- CaFeSi2O6 [C2/c]: r2SCAN+U elastic constant (C44) 67.8 GPa, elastic constant (C55) 44.9 GPa, elastic constant (C66) 26.0 GPa, elastic constant (C15) 18.1 GPa, elastic constant (C25) 13.6 GPa, elastic constant (C35) 27.6 GPa
- La3RhPd2In2Sn [Amm2]: r²SCAN elastic constant (C44) 27.6 GPa, elastic constant (C55) 33.4 GPa, elastic constant (C66) 38.6 GPa
- Sr2Pt3CuSi4 [P-4m2]: r²SCAN elastic constant (C11) 193 GPa, elastic constant (C12) 62.6 GPa, elastic constant (C13) 98.3 GPa, elastic constant (C33) 172 GPa, elastic constant (C44) 62.6 GPa, elastic constant (C66) 32.0 GPa
- C21H19N3O4 [P1]: r2SCAN+rVV10 elastic constant (C11) 19.4 GPa, elastic constant (C12) 9.8 GPa, elastic constant (C13) 11.2 GPa, elastic constant (C22) 21.4 GPa, elastic constant (C23) 14.2 GPa, elastic constant (C33) 17.0 GPa
- Ca2Ge2Bi [Cmmm]: r2SCAN+rVV10 (remark: elastically unstable) elastic constant (C11) 84.1 GPa, elastic constant (C12) 49.4 GPa, elastic constant (C13) 30.6 GPa, elastic constant (C22) 122 GPa, elastic constant (C23) 4.3 GPa, elastic constant (C33) 89.6 GPa
- SrMg2Sn4 [C2/c]: r²SCAN elastic constant (C11) 63.4 GPa, elastic constant (C12) 30.7 GPa, elastic constant (C13) 37.0 GPa, elastic constant (C22) 66.5 GPa, elastic constant (C23) 27.0 GPa, elastic constant (C33) 58.2 GPa
- YMg3Ru [P21/m]: r²SCAN (remark: elastically unstable) elastic constant (C11) 107 GPa, elastic constant (C12) 29.7 GPa, elastic constant (C13) 31.4 GPa, elastic constant (C22) 98.3 GPa, elastic constant (C23) 22.8 GPa, elastic constant (C33) 103 GPa
- Hf2MnCo [P4/mmm]: r²SCAN elastic constant (C11) 318 GPa, elastic constant (C12) 87.1 GPa, elastic constant (C13) 87.6 GPa, elastic constant (C33) 275 GPa, elastic constant (C44) 64.3 GPa, elastic constant (C66) 67.7 GPa
- LaYV2O8 [I-4m2]: r²SCAN elastic constant (C11) 220 GPa, elastic constant (C12) 42.2 GPa, elastic constant (C13) 81.7 GPa, elastic constant (C33) 303 GPa, elastic constant (C44) 41.9 GPa, elastic constant (C66) 10.6 GPa
- Ir3Zn5 [Cmmm]: r²SCAN elastic constant (C44) 97.2 GPa, elastic constant (C55) 70.4 GPa, elastic constant (C66) 104 GPa
- BaGa2Se4 [Cccm]: r2SCAN+rVV10 elastic constant (C44) 15.8 GPa, elastic constant (C55) 14.3 GPa, elastic constant (C66) 21.9 GPa
- Fe3Co [C2/m]: r²SCAN elastic constant (C11) 353 GPa, elastic constant (C12) 105 GPa, elastic constant (C13) 128 GPa, elastic constant (C22) 346 GPa, elastic constant (C23) 140 GPa, elastic constant (C33) 320 GPa
- InCrSbF6 [P1]: r2SCAN+U+rVV10 elastic constant (C24) 4.2 GPa, elastic constant (C25) -1.5 GPa, elastic constant (C26) 0.3 GPa, elastic constant (C34) 9.0 GPa, elastic constant (C35) -1.3 GPa, elastic constant (C36) 0.0 GPa
- Sr2AlVO5 [Ima2]: r2SCAN+U elastic constant (C11) 186 GPa, elastic constant (C12) 99.9 GPa, elastic constant (C13) 80.6 GPa, elastic constant (C22) 246 GPa, elastic constant (C23) 84.8 GPa, elastic constant (C33) 261 GPa
- Hf4CN2 [C2/m]: r²SCAN elastic constant (C46) -8.2 GPa
- 87R-SiC: r²SCAN elastic constant (C11) 523 GPa, elastic constant (C12) 110 GPa, elastic constant (C13) 51.6 GPa, elastic constant (C33) 575 GPa, elastic constant (C44) 174 GPa, elastic constant (C14) 1.8 GPa
- SrNiRhSn2 [P4/nmm]: r²SCAN elastic constant (C11) 146 GPa, elastic constant (C12) 56.2 GPa, elastic constant (C13) 68.2 GPa, elastic constant (C33) 125 GPa, elastic constant (C44) 43.5 GPa, elastic constant (C66) 47.2 GPa
- Sr2(BO3)Br [P-3m1]: r²SCAN elastic constant (C11) 130 GPa, elastic constant (C12) 47.4 GPa, elastic constant (C13) 25.7 GPa, elastic constant (C33) 67.5 GPa, elastic constant (C44) 20.7 GPa, elastic constant (C14) 0.4 GPa
- SrHfV2O8 [C2/m]: r²SCAN elastic constant (C44) 46.7 GPa, elastic constant (C55) 30.1 GPa, elastic constant (C66) 28.3 GPa, elastic constant (C15) -21.1 GPa, elastic constant (C25) -11.6 GPa, elastic constant (C35) -3.2 GPa
- Ni3Mo2O8(SeO3) [P-1]: r2SCAN+U elastic constant (C11) 224 GPa, elastic constant (C12) 67.2 GPa, elastic constant (C13) 86.5 GPa, elastic constant (C22) 220 GPa, elastic constant (C23) 83.0 GPa, elastic constant (C33) 210 GPa
- BaPd2Zn5 [Immm]: r²SCAN elastic constant (C44) 17.6 GPa, elastic constant (C55) 12.5 GPa, elastic constant (C66) 22.5 GPa
- LiPdCl4 [P-1]: r2SCAN+rVV10 elastic constant (C24) -0.7 GPa, elastic constant (C25) -1.2 GPa, elastic constant (C26) 1.5 GPa, elastic constant (C34) -0.6 GPa, elastic constant (C35) -0.6 GPa, elastic constant (C36) -0.9 GPa
- CuPd3Se6 [R3]: r²SCAN elastic constant (C11) 140 GPa, elastic constant (C12) 81.7 GPa, elastic constant (C13) 81.6 GPa, elastic constant (C33) 107 GPa, elastic constant (C44) 25.4 GPa, elastic constant (C14) 2.1 GPa
- Zr2As2SeS [Imm2]: r²SCAN elastic constant (C11) 166 GPa, elastic constant (C12) 37.9 GPa, elastic constant (C13) 64.4 GPa, elastic constant (C22) 281 GPa, elastic constant (C23) 53.0 GPa, elastic constant (C33) 179 GPa
- LaAg3Au [P21/m]: r²SCAN elastic constant (C46) 11.6 GPa
- ZrNb5C6 [C2/m]: r²SCAN elastic constant (C11) 563 GPa, elastic constant (C12) 152 GPa, elastic constant (C13) 177 GPa, elastic constant (C22) 563 GPa, elastic constant (C23) 177 GPa, elastic constant (C33) 539 GPa
- C13H22SSi2 [P-1]: r2SCAN+rVV10 elastic constant (C24) 0.8 GPa, elastic constant (C25) 0.1 GPa, elastic constant (C26) -1.1 GPa, elastic constant (C34) 6.0 GPa, elastic constant (C35) -1.9 GPa, elastic constant (C36) 0.3 GPa
- Tm2Cu2In [P4/mbm]: r²SCAN elastic constant (C11) 132 GPa, elastic constant (C12) 60.0 GPa, elastic constant (C13) 64.1 GPa, elastic constant (C33) 111 GPa, elastic constant (C44) 51.3 GPa, elastic constant (C66) 37.5 GPa
- La5Sn [Cmmm]: r²SCAN elastic constant (C44) 23.2 GPa, elastic constant (C55) 30.7 GPa, elastic constant (C66) 16.9 GPa
- BaGeF6 [R-3]: r²SCAN elastic constant (C11) 82.1 GPa, elastic constant (C12) 18.7 GPa, elastic constant (C13) 21.0 GPa, elastic constant (C33) 125 GPa, elastic constant (C44) 19.5 GPa, elastic constant (C14) 1.6 GPa
- C10H15NO [P21]: r2SCAN+rVV10 elastic constant (C46) -2.8 GPa
- CaIrPN [P4/nmm]: r²SCAN elastic constant (C11) 269 GPa, elastic constant (C12) 122 GPa, elastic constant (C13) 82.0 GPa, elastic constant (C33) 312 GPa, elastic constant (C44) 70.7 GPa, elastic constant (C66) 135 GPa